Computed values

* La₃Ge₃Br₂ (C2/m, monoclinic): r²SCAN+rVV10 permittivity at 633 nm (ε1) 9.7, permittivity at 633 nm (ε2) 9.6
* Sn₇Ti₃O₂₀ (Cmmm, orthorhombic), Mössbauer hyperfine parameters of 119Sn: r2SCAN mean isomer shift against CaSnO3 or SnO2 0.06 mm/s
* Bi₂GaIn₄ (Cmmm, orthorhombic): r²SCAN+rVV10 states at the Fermi level per eV per atom of its element (In 5s) 0.15, states at the Fermi level per eV per atom of its element (In 5p) 0.21, states at the Fermi level per eV per atom of its element (Ga 4s) 0.15, states at the Fermi level per eV per atom of its element (Ga 4p) 0.17, states at the Fermi level per eV per atom of its element (Bi 6s) 0.036, states at the Fermi level per eV per atom of its element (Bi 6p) 0.58
* MgCo5MnO12 (P1): r²SCAN+U+rVV10 hole mass within layers 2.4 m_e, hole density of states mass 3.1 m_e, effective density of valence states at 300 K 1.4e+20 per cm³, distance to the next valence band of its spin 0.08 eV, distance to the valence top of the other spin 0.11 eV